Simulation summary

crystal  system  method  remark  result
a-InZnO (In:Zn = 1:5)  H atom (neighbours Zn at 1.75 Å (which has 3 O), Zn at 1.80 Å (3 O); nearest O at 2.70 and 2.79 Å) at an O vacancy holding one H (charge 0; as H on metal; the missing O was bonded to 1 In and 3 Zn; nearest metals Zn at 1.9 Å, Zn at 2.2 Å, Zn at 2.2 Å, In at 2.7 Å and Zn at 3.1 Å)  HSE06 on r2SCAN geometries  a learned potential made the glass; it may ionize in a larger cell; this form is never the stable one in HSE06  net s spin on the atom (in its PAW sphere) 0.005 electrons
a-InGaO (In:Ga = 1:2)  O atom (neighbours Ga at 1.88 Å (which has 3 O), Ga at 1.96 Å (5 O), Ga at 2.13 Å (6 O), In at 2.30 Å (6 O); 3.51 Å from the defect) at an O vacancy holding one H (charge 0; as H on metal; the missing O was bonded to 1 In and 2 Ga; nearest metals Ga at 1.8 Å, Ga at 1.9 Å, In at 2.5 Å, In at 3.3 Å and Ga at 3.4 Å)  LAK on r2SCAN geometries  a learned potential made the glass; this form is never the stable one in HSE06  net s spin on the atom (in its PAW sphere) 0.006 electrons; net p spin on the atom (in its PAW sphere) 0.050 electrons
amorphous InGaZnO4 with a low mass density of 5.24 g cm⁻³  Zn atom (neighbours O at 1.96, 2.00, 2.01 and 2.06 Å; nearest metal In at 3.00 Å; 5.05 Å from the defect) at an O vacancy holding one H (charge 0; as H on metal; the missing O was bonded to 2 In and 1 Ga; nearest metals Ga at 1.9 Å, In at 2.3 Å, In at 2.4 Å, In at 2.9 Å and Ga at 3.2 Å)  HSE06 on r2SCAN geometries  a learned potential made the glass; this form is never the stable one in HSE06  net s spin on the atom (in its PAW sphere) 0.006 electrons; net p spin on the atom (in its PAW sphere) 0.005 electrons; net d spin on the atom (in its PAW sphere) 0.002 electrons
In-Ga-Zn oxide (amorphous, 1:3:6 metal atomic ratio)  Ga atom (neighbours O at 1.83, 1.85, 1.87 and 1.97 Å; nearest metal In at 3.00 Å; 5.9 Å from the defect) at an O vacancy holding one H (charge 0; as H on metal; the missing O was bonded to 4 Zn; nearest metals Zn at 1.8 Å, Zn at 2.2 Å, Zn at 2.8 Å, Zn at 2.9 Å and In at 3.4 Å)  r²SCAN  a learned potential made the glass; it may ionize in a larger cell; this form is never the stable one in HSE06  net s spin on the atom (in its PAW sphere) 0.004 electrons; net p spin on the atom (in its PAW sphere) 0.003 electrons; net d spin on the atom (in its PAW sphere) 0.001 electrons
In-Ga-Zn oxide (amorphous, 3:1:2 metal atomic ratio)  O atom (neighbours Ga at 1.88 Å (which has 3 O), Ga at 1.90 Å (4 O), Ga at 1.95 Å (4 O); 2.96 Å from the defect) at an O vacancy with one H 2.2 Å away (charge 0; as H on metal; the missing O was bonded to 2 In and 1 Ga; the metals nearest to the vacant site are Ga at 1.7 Å, In at 2.0 Å, In at 2.4 Å, Ga at 3.4 Å and Zn at 3.5 Å)  r²SCAN  a learned potential made the glass; this form is never the stable one in HSE06  net s spin on the atom (in its PAW sphere) 0.005 electrons; net p spin on the atom (in its PAW sphere) 0.041 electrons
amorphous In-Ga-Zn oxide (In:Ga:Zn = 4:2:3)  In atom (neighbours O at 2.13, 2.17, 2.17, 2.18 and 2.26 Å; H at 2.13 Å; nearest metal In at 2.92 Å; 2.03 Å from the defect) at an O vacancy holding one H (charge 0; as H on metal; the missing O was bonded to 3 In; nearest metals In at 2.0 Å, In at 2.0 Å, In at 2.3 Å, Zn at 2.8 Å and Zn at 3.0 Å)  HSE06 on r2SCAN geometries  a learned potential made the glass; it may ionize in a larger cell; this form is never the stable one in HSE06  net s spin on the atom (in its PAW sphere) 0.006 electrons; net p spin on the atom (in its PAW sphere) 0.007 electrons; net d spin on the atom (in its PAW sphere) 0.004 electrons
In-Ga-Zn oxide (amorphous, 1:4:1 metal atomic ratio)  In atom (neighbours O at 2.10, 2.15, 2.21 and 2.58 Å; nearest metal Ga at 2.98 Å; 3.49 Å from the defect) with the most spin in its sphere at an O vacancy holding one H (charge 0; as H on metal; the missing O was bonded to 3 Ga and 1 Zn; nearest metals Ga at 1.7 Å, Ga at 1.9 Å, Ga at 2.5 Å, Zn at 2.7 Å and Ga at 3.6 Å)  LAK on r2SCAN geometries  a learned potential made the glass; it may ionize in a larger cell; this form is never the stable one in HSE06  net s spin on the atom (in its PAW sphere) 0.204 electrons; net p spin on the atom (in its PAW sphere) 0.067 electrons; net d spin on the atom (in its PAW sphere) 0.002 electrons
amorphous In-Ga-Zn oxide (In:Ga:Zn = 2:1:2)  Zn atom (neighbours O at 1.92, 1.95 and 2.00 Å; H at 1.64 Å; nearest metal Zn at 2.73 Å; 1.64 Å from the defect) at an O vacancy holding one H (charge 0; as H on metal; the missing O was bonded to 1 In and 3 Zn; nearest metals Zn at 1.8 Å, Zn at 2.3 Å, Zn at 2.3 Å, In at 3.1 Å and Zn at 3.6 Å)  HSE06 on r2SCAN geometries  a learned potential made the glass; this form is never the stable one in HSE06  net s spin on the atom (in its PAW sphere) 0.005 electrons; net p spin on the atom (in its PAW sphere) 0.006 electrons; net d spin on the atom (in its PAW sphere) 0.004 electrons
a-GaZnO (Ga:Zn = 2:1)  Zn atom (neighbours O at 1.96, 1.98, 2.01 and 2.05 Å; nearest metal Ga at 2.71 Å; 6.53 Å from the defect) at an O vacancy holding one H (charge 0; as H on metal; the missing O was bonded to 2 Ga and 1 Zn; nearest metals Ga at 1.6 Å, Zn at 1.8 Å, Ga at 3.0 Å, Zn at 3.3 Å and Ga at 3.4 Å)  LAK on r2SCAN geometries  a learned potential made the glass; this form is never the stable one in HSE06  net s spin on the atom (in its PAW sphere) 0.001 electrons; net p spin on the atom (in its PAW sphere) 0.000 electrons; net d spin on the atom (in its PAW sphere) 0.002 electrons
a-GaZnO (Ga:Zn = 5:1)  Ga atom (neighbours O at 1.89, 1.91 and 1.91 Å; nearest metal Zn at 2.97 Å; 2.06 Å from the defect) with the most spin in its sphere at an O vacancy holding one H (charge 0; as H on metal; the missing O was bonded to 3 Ga; nearest metals Ga at 2.0 Å, Ga at 2.0 Å, Ga at 2.1 Å, Ga at 3.2 Å and Ga at 3.4 Å)  r²SCAN  a learned potential made the glass; it may ionize in a larger cell; this form is never the stable one in HSE06  net s spin on the atom (in its PAW sphere) 0.206 electrons; net p spin on the atom (in its PAW sphere) 0.100 electrons; net d spin on the atom (in its PAW sphere) 0.001 electrons
a-InZnO (In:Zn = 1:1)  In atom (neighbours O at 2.04, 2.11, 2.12, 2.14 and 2.28 Å; nearest metal Zn at 3.04 Å; 2.24 Å from the defect) at an O vacancy with one H 2.7 Å away (charge 0; as H on metal; the missing O was bonded to 2 In and 1 Zn; the metals nearest to the vacant site are In at 1.7 Å, Zn at 2.1 Å, In at 2.2 Å, In at 3.1 Å and Zn at 3.7 Å)  LAK on r2SCAN geometries  a learned potential made the glass; this form is never the stable one in HSE06  net s spin on the atom (in its PAW sphere) -0.001 electrons; net p spin on the atom (in its PAW sphere) 0.000 electrons; net d spin on the atom (in its PAW sphere) 0.005 electrons
am-Ga2O3  Ga atom (neighbours O at 1.86, 1.88, 1.89 and 1.92 Å; nearest metal Ga at 2.99 Å; 3.99 Å from the defect) at an O vacancy with one H 3.0 Å away (charge 0; as H on metal; the missing O was bonded to 3 Ga; the metals nearest to the vacant site are Ga at 1.2 Å, Ga at 1.8 Å, Ga at 2.5 Å, Ga at 3.1 Å and Ga at 3.2 Å)  HSE06 on r2SCAN geometries  a learned potential made the glass; this form is never the stable one in HSE06  net s spin on the atom (in its PAW sphere) 0.002 electrons; net p spin on the atom (in its PAW sphere) 0.002 electrons; net d spin on the atom (in its PAW sphere) 0.001 electrons
a-InZnO (In:Zn = 2:1)  In atom (neighbours O at 2.02, 2.10 and 2.30 Å; H at 1.90 Å; nearest metal In at 3.06 Å; 1.77 Å from the defect) at an O vacancy holding one H (charge 0; as H on metal; the missing O was bonded to 3 In; nearest metals In at 1.8 Å, In at 2.3 Å, In at 2.3 Å, Zn at 3.1 Å and In at 3.5 Å)  HSE06 on r2SCAN geometries  a learned potential made the glass; it may ionize in a larger cell; this form is never the stable one in HSE06  net s spin on the atom (in its PAW sphere) 0.028 electrons; net p spin on the atom (in its PAW sphere) 0.047 electrons; net d spin on the atom (in its PAW sphere) 0.012 electrons
a-GaZnO (Ga:Zn = 1:2)  H atom (neighbours Ga at 1.60 Å (which has 3 O), Zn at 1.82 Å (3 O); nearest O at 2.64 and 2.66 Å) at an O vacancy holding one H (charge 0; as H on metal; the missing O was bonded to 2 Ga and 1 Zn; nearest metals Zn at 1.6 Å, Ga at 2.0 Å, Ga at 2.6 Å, Ga at 3.2 Å and Zn at 3.2 Å)  HSE06 on r2SCAN geometries  a learned potential made the glass; it may ionize in a larger cell; this form is never the stable one in HSE06  net s spin on the atom (in its PAW sphere) 0.001 electrons
amorphous In-Ga-Zn oxide (In:Ga:Zn = 3:1:1)  O atom (neighbours Ga at 1.90 Å (which has 5 O), Ga at 1.90 Å (4 O), In at 2.09 Å (4 O); 4.33 Å from the defect) at an O vacancy holding one H (charge 0; as H on metal; the missing O was bonded to 1 In and 3 Zn; nearest metals Zn at 2.0 Å, Zn at 2.0 Å, In at 2.2 Å, Zn at 2.8 Å and In at 3.0 Å)  HSE06 on r2SCAN geometries  a learned potential made the glass; it may ionize in a larger cell; this form is never the stable one in HSE06  net s spin on the atom (in its PAW sphere) 0.008 electrons; net p spin on the atom (in its PAW sphere) 0.036 electrons
In-Ga-Zn oxide (amorphous, 1:3:2 metal atomic ratio)  O atom (neighbours Ga at 1.85 Å (which has 4 O), Ga at 1.90 Å (3 O), In at 2.16 Å (5 O), Zn at 2.40 Å (5 O); 3.81 Å from the defect) at an O vacancy holding one H (charge 0; as H on metal; the missing O was bonded to 2 Ga and 1 Zn; nearest metals Ga at 2.0 Å, Zn at 2.0 Å, Ga at 2.1 Å, Ga at 3.4 Å and Zn at 3.9 Å)  LAK on r2SCAN geometries  a learned potential made the glass; this form is never the stable one in HSE06  net s spin on the atom (in its PAW sphere) 0.007 electrons; net p spin on the atom (in its PAW sphere) 0.052 electrons
a-InGaO (In:Ga = 3:1)  H atom (neighbours Ga at 1.54 Å (which has 3 O); nearest O at 2.27 and 2.75 Å) at an O vacancy holding one H (charge 0; as H on metal; the missing O was bonded to 2 In and 1 Ga; nearest metals In at 2.0 Å, Ga at 2.2 Å, Ga at 2.9 Å, In at 3.3 Å and In at 3.6 Å)  HSE06 on r2SCAN geometries  a learned potential made the glass; it may ionize in a larger cell; this form is never the stable one in HSE06  net s spin on the atom (in its PAW sphere) 0.008 electrons
In-Ga-Zn oxide (amorphous, 2:1:1 metal atomic ratio)  In atom (neighbours O at 2.15, 2.15, 2.16, 2.27 and 2.32 Å; nearest metal Ga at 3.07 Å; 2.19 Å from the defect) with the most spin in its sphere at an O vacancy with one H 2.0 Å away (charge 0; as H on metal; the missing O was bonded to 2 In and 2 Zn; the metals nearest to the vacant site are In at 2.1 Å, In at 2.2 Å, Zn at 2.2 Å, Zn at 2.4 Å and Zn at 3.4 Å)  LAK on r2SCAN geometries  a learned potential made the glass; it may ionize in a larger cell; this form is never the stable one in HSE06  net s spin on the atom (in its PAW sphere) 0.072 electrons; net p spin on the atom (in its PAW sphere) 0.039 electrons; net d spin on the atom (in its PAW sphere) 0.007 electrons
In-Ga-Zn oxide (amorphous, 1:1:2 metal atomic ratio)  In atom (neighbours O at 2.10, 2.11, 2.12, 2.14 and 2.36 Å; nearest metal Ga at 3.22 Å; 4.22 Å from the defect) at an O vacancy with one H 3.6 Å away (charge 0; as H on metal; the missing O was bonded to 1 In, 1 Ga and 2 Zn; the metals nearest to the vacant site are In at 2.0 Å, In at 2.0 Å, Zn at 2.1 Å, Ga at 2.6 Å and Zn at 3.3 Å)  LAK on r2SCAN geometries  a learned potential made the glass; it may ionize in a larger cell; this form is never the stable one in HSE06  net s spin on the atom (in its PAW sphere) 0.005 electrons; net p spin on the atom (in its PAW sphere) 0.001 electrons; net d spin on the atom (in its PAW sphere) 0.000 electrons
a-InGaO (In:Ga = 1:1)  O atom (neighbours In at 2.04 Å (which has 3 O), In at 2.07 Å (5 O), In at 2.10 Å (6 O); 2.98 Å from the defect) at an O vacancy with one H 3.2 Å away (charge 0; as H on metal; the missing O was bonded to 1 In and 2 Ga; the metals nearest to the vacant site are In at 1.6 Å, Ga at 2.0 Å, Ga at 2.7 Å, Ga at 3.5 Å and In at 3.7 Å)  LAK on r2SCAN geometries  a learned potential made the glass; this form is never the stable one in HSE06  net s spin on the atom (in its PAW sphere) 0.005 electrons; net p spin on the atom (in its PAW sphere) 0.063 electrons
In-Ga-Zn oxide (amorphous, 3:2:1 metal atomic ratio)  O atom (neighbours Ga at 1.91 Å (which has 4 O), In at 2.15 Å (4 O), In at 2.15 Å (6 O), Zn at 2.18 Å (5 O); 3.19 Å from the defect) at an O vacancy with one H 3.1 Å away (charge 0; as H on metal; the missing O was bonded to 2 In and 2 Ga; the metals nearest to the vacant site are Zn at 2.2 Å, In at 2.2 Å, In at 2.3 Å, In at 2.5 Å and Ga at 3.6 Å)  r²SCAN  a learned potential made the glass; it may ionize in a larger cell; this form is never the stable one in HSE06  net s spin on the atom (in its PAW sphere) 0.007 electrons; net p spin on the atom (in its PAW sphere) 0.034 electrons
amorphous In-Ga-Zn oxide (In:Ga:Zn = 5:1:6)  In atom (neighbours O at 2.09, 2.18, 2.19 and 2.27 Å; nearest metal Zn at 3.03 Å; 1.96 Å from the defect) with the most spin in its sphere at an O vacancy with one H 3.5 Å away (charge 0; as H on metal; the missing O was bonded to 3 In; the metals nearest to the vacant site are In at 2.0 Å, In at 2.3 Å, In at 2.5 Å, In at 2.8 Å and Zn at 3.4 Å)  LAK on r2SCAN geometries  a learned potential made the glass; it may ionize in a larger cell; this form is never the stable one in HSE06  net s spin on the atom (in its PAW sphere) 0.097 electrons; net p spin on the atom (in its PAW sphere) 0.076 electrons; net d spin on the atom (in its PAW sphere) 0.004 electrons
a-GaZnO (Ga:Zn = 1:5)  H atom (neighbours Zn at 1.65 Å (which has 2 O), Zn at 1.79 Å (3 O); nearest O at 2.67 and 2.68 Å) at an O vacancy holding one H (charge 0; as H on metal; the missing O was bonded to 1 Ga and 3 Zn; nearest metals Zn at 1.6 Å, Ga at 1.9 Å, Zn at 2.3 Å, Zn at 2.3 Å and Ga at 3.2 Å)  LAK on r2SCAN geometries  a learned potential made the glass; it may ionize in a larger cell; this form is never the stable one in HSE06  net s spin on the atom (in its PAW sphere) 0.052 electrons
In-Ga-Zn oxide (amorphous, 2:1:3 metal atomic ratio)  O atom (neighbours Zn at 1.99 Å (which has 4 O), Zn at 2.01 Å (4 O), In at 2.13 Å (6 O), In at 2.24 Å (5 O); 3.48 Å from the defect) at an O vacancy with one H 2.1 Å away (charge 0; as H on metal; the missing O was bonded to 2 In, 1 Ga and 1 Zn; the metals nearest to the vacant site are In at 1.7 Å, In at 1.8 Å, Ga at 2.5 Å, Zn at 2.6 Å and Zn at 3.2 Å)  r²SCAN  a learned potential made the glass; this form is never the stable one in HSE06  net s spin on the atom (in its PAW sphere) 0.003 electrons; net p spin on the atom (in its PAW sphere) 0.049 electrons
a-InGaO (In:Ga = 1:5)  Ga atom (neighbours O at 1.84, 1.88, 1.94, 1.95 and 2.30 Å; nearest metal Ga at 2.81 Å; 4.32 Å from the defect) at an O vacancy with one H 3.0 Å away (charge 0; as H on metal; the missing O was bonded to 3 Ga; the metals nearest to the vacant site are Ga at 1.6 Å, Ga at 1.8 Å, Ga at 2.2 Å, Ga at 3.5 Å and Ga at 3.5 Å)  r²SCAN  a learned potential made the glass; this form is never the stable one in HSE06  net s spin on the atom (in its PAW sphere) 0.004 electrons; net p spin on the atom (in its PAW sphere) 0.003 electrons; net d spin on the atom (in its PAW sphere) 0.001 electrons
a-InZnO (In:Zn = 5:1)  O atom (neighbours In at 2.14 Å (which has 5 O), In at 2.15 Å (3 O), Zn at 2.19 Å (5 O), In at 2.34 Å (6 O); 3.02 Å from the defect) at an O vacancy holding one H (charge 0; as H on metal; the missing O was bonded to 4 In; nearest metals In at 1.8 Å, In at 2.4 Å, In at 2.7 Å, In at 2.7 Å and Zn at 3.4 Å)  r²SCAN  a learned potential made the glass; it may ionize in a larger cell; this form is never the stable one in HSE06  net s spin on the atom (in its PAW sphere) 0.004 electrons; net p spin on the atom (in its PAW sphere) 0.042 electrons
In-Ga-Zn oxide (amorphous, 10:1:1 metal atomic ratio)  O atom (neighbours In at 2.16 Å (which has 4 O), In at 2.31 Å (6 O), In at 2.33 Å (5 O), In at 2.59 Å (5 O), In at 2.62 Å (5 O); 2.99 Å from the defect) at an O vacancy (charge +1; the missing O was bonded to 3 In; nearest metals In at 2.2 Å, In at 2.3 Å, In at 2.8 Å, Zn at 3.6 Å and In at 3.7 Å)  LAK on r2SCAN geometries  a learned potential made the glass; it may ionize in a larger cell; this form is never the stable one in HSE06  net s spin on the atom (in its PAW sphere) 0.009 electrons; net p spin on the atom (in its PAW sphere) 0.080 electrons
a-GaZnO (Ga:Zn = 1:1)  O atom (neighbours Ga at 1.84 Å (which has 4 O), Zn at 1.97 Å (4 O), Zn at 2.02 Å (3 O), Zn at 2.18 Å (4 O); 2.63 Å from the defect) at an O vacancy holding one H (charge 0; as H on metal; the missing O was bonded to 1 Ga and 3 Zn; nearest metals Zn at 1.7 Å, Zn at 2.0 Å, Ga at 2.2 Å, Zn at 2.7 Å and Zn at 3.0 Å)  r²SCAN  a learned potential made the glass; it may ionize in a larger cell; this form is never the stable one in HSE06  net s spin on the atom (in its PAW sphere) 0.010 electrons; net p spin on the atom (in its PAW sphere) 0.040 electrons
In-Ga-Zn oxide (amorphous, 2:3:1 metal atomic ratio)  H atom (neighbours Ga at 1.63 Å (which has 4 O), Ga at 2.00 Å (5 O); nearest O at 2.41 and 2.53 Å) at an O vacancy with one H 4.0 Å away (charge 0; as H on metal; the missing O was bonded to 2 In and 2 Ga; the metals nearest to the vacant site are In at 1.7 Å, Zn at 1.8 Å, Ga at 2.2 Å, Ga at 3.2 Å and Ga at 3.6 Å)  r²SCAN  a learned potential made the glass; it may ionize in a larger cell; this form is never the stable one in HSE06  net s spin on the atom (in its PAW sphere) 0.008 electrons
In-Ga-Zn oxide (amorphous, 5:1:3 metal atomic ratio)  O atom (neighbours Ga at 1.86 Å (which has 4 O), Zn at 1.97 Å (4 O), In at 2.19 Å (5 O), In at 2.35 Å (6 O); 3.06 Å from the defect) at an O vacancy with one H 2.4 Å away (charge 0; as H on metal; the missing O was bonded to 2 In, 1 Ga and 1 Zn; the metals nearest to the vacant site are In at 2.0 Å, In at 2.0 Å, In at 2.6 Å, In at 3.3 Å and Ga at 3.5 Å)  LAK on r2SCAN geometries  a learned potential made the glass; the structure isn't a minimum in HSE06; it may ionize in a larger cell; this form is never the stable one in HSE06  net s spin on the atom (in its PAW sphere) 0.005 electrons; net p spin on the atom (in its PAW sphere) 0.041 electrons
amorphous In-Ga-Zn oxide (In:Ga:Zn = 1:1:4)  O atom (neighbours Ga at 1.84 Å (which has 4 O), Ga at 1.85 Å (3 O), Zn at 1.95 Å (4 O); 2.91 Å from the defect) at an O vacancy with one H 2.5 Å away (charge 0; as H on metal; the missing O was bonded to 1 In, 1 Ga and 2 Zn; the metals nearest to the vacant site are Ga at 1.8 Å, Zn at 2.1 Å, In at 2.4 Å, Zn at 2.5 Å and Ga at 3.3 Å)  LAK on r2SCAN geometries  a learned potential made the glass; this form is never the stable one in HSE06  net s spin on the atom (in its PAW sphere) 0.003 electrons; net p spin on the atom (in its PAW sphere) 0.061 electrons
amorphous In-Ga-Zn oxide (In:Ga:Zn = 1:2:1)  In atom (neighbours O at 2.08, 2.10, 2.15, 2.20, 2.36 and 2.54 Å; nearest metal Ga at 3.06 Å; 4.1 Å from the defect) at an O vacancy holding one H (charge 0; as H on metal; the missing O was bonded to 1 In, 1 Ga and 1 Zn; nearest metals Zn at 1.7 Å, Ga at 2.0 Å, In at 2.6 Å, Ga at 3.1 Å and Ga at 3.3 Å)  LAK on r2SCAN geometries  a learned potential made the glass; it may ionize in a larger cell; this form is never the stable one in HSE06  net s spin on the atom (in its PAW sphere) 0.002 electrons; net p spin on the atom (in its PAW sphere) 0.000 electrons; net d spin on the atom (in its PAW sphere) 0.000 electrons